With r2SCAN, we obtain for Ba3Sc2WO9 [P-3m1] an electron effective mass m* of 1.10 mₑ.